Calculated properties

Within SCAN, ZrPtO4 (I41md) is found to have an effective mass of electrons of 1.13 m_0.